DFT results

crystal, space group, system, theory, remark, result
amorphous-phase Co₆₅Ti₃₅, -, "melt-quenched, begun with parallel moments", PBEsol, a learned potential made the glass, electronic density of states at the Fermi energy 1.1 states/(eV atom)
nickel monosilicide (NiSi), Pnma, "Sn randomly substituted for Si, 6.2 per 100 lattice sites, or 12% of the Si sites", LDA on PBEsol geometries, -, N(E_F) 0.27 states/(eV atom)
Ru, P63/mmc, "randomly placed As atoms on Ru sites, 3.1 per 100 lattice sites", LDA on PBEsol geometries, -, N(E_F) 0.80 states/(eV atom)
HfAl₃, I4/mmm, "free-standing [001] nanowire (d = 0.77 nm), D022 structure, 24 atoms per repeat, as Al18Hf6", PBEsol on rescaled r2SCAN geometries, "partly reconstructed from the ideal cut; functionals differ widely on its moments; its moments gain little, and may vanish with more k-points", N(E_F) 0.874 states/(eV atom)
niobium arsenide (NbAs), I4₁md, "freestanding 2.95-nm-thick (001)-oriented thin film, 20 atomic layers, unlike faces with the top one Nb-terminated, with 8.3 O atoms/nm² adsorbed in an ordered layer on the top face", PBEsol on rescaled r2SCAN geometries, -, DOS at E_F per conductor atom 0.187 states/(eV atom)
niobium phosphide (NbP), I4₁md, "freestanding 1.09-nm-thick (112)-oriented thin film, 10 atomic layers, unlike faces with the top one Nb-terminated, with 3.4 H atoms/nm² adsorbed in an ordered layer on the top face", PBEsol on rescaled r2SCAN geometries, functionals differ widely on its moments, DOS at E_F per conductor atom 0.469 states/(eV atom)
Ta, Im-3m, "randomly placed Mg atoms on Ta sites, 12.0 per 100 lattice sites", PBEsol, -, N(E_F) 1.1 states/(eV atom)
molybdenum (Mo), Im-3m, "freestanding 1.18-nm-thick (111)-oriented thin film, 13 atomic layers, with 5.8 N atoms/nm² adsorbed in an ordered layer on the top face", r²SCAN, -, DOS at E_F per conductor atom 0.748 states/(eV atom)
aluminum (Al), Fm-3m, "S randomly substituted for Al, 12.0 per 100 lattice sites", r2SCAN on PBEsol geometries, "the lattice partly rebuilt itself on relaxing; a cell changed shape, which a film might not allow", N(E_F) 0.35 states/(eV atom)
nickel (Ni), Fm-3m, "freestanding 1.73-nm-thick (100)-oriented thin film, 10 atomic layers", RPBE on rescaled PBEsol geometries, a lower magnetic state may have been missed, N(E_F) 1.71 states/(eV atom)
tantalum carbide (TaC), Fm-3m, "freestanding 0.22-nm-thick (100)-oriented thin film, 1 atomic layer", PBEsol on rescaled r2SCAN geometries, -, N(E_F) 0.600 states/(eV atom)
Al₃Ni₂, P-3m1, "free-standing [0001] nanowire (d = 0.84 nm), 20 atoms per repeat, as Al12Ni8", RPBE on rescaled r2SCAN geometries, -, N(E_F) 0.798 states/(eV atom)
Rh, Fm-3m, "randomly placed Ta atoms on Rh sites, 5.8 per 100 lattice sites", r2SCAN on PBEsol geometries, -, N(E_F) 1.1 states/(eV atom)
rhodium aluminide (RhAl), Pm-3m, "W randomly substituted for Rh, 11.8 per 100 lattice sites, or 24% of the Rh sites", PBEsol, -, N(E_F) 0.36 states/(eV atom)
Al₃Cu₂, P-3m1, "freestanding 1.84-nm-thick (10-10)-oriented thin film, 16 atomic layers, both faces Al-terminated", PBEsol on rescaled r2SCAN geometries, -, N(E_F) 0.359 states/(eV atom)
titanium monosilicide (TiSi), Pnma, "randomly distributed O interstitials, 12.0 per 100 lattice sites", r2SCAN on PBEsol geometries, "a cell changed shape, which a film might not allow", N(E_F) 0.38 states/(eV atom)